(11-20)-oriented TiCoAl2 surface (R-3m), d_slab = 5.5 Å by r²SCAN+rVV10 => average DOS within approximately ±0.2 eV of the Fermi level 0.728 states/eV per atom, spin polarisation of the electronic states near the Fermi level 2.88 %, maximum local spin moment 1.733 μ_B
(010)-oriented double perovskite Sr2ScNbO6 surface (P21/c), d_slab = 5.7 Å by HSE03 => ionization potential 5.7 eV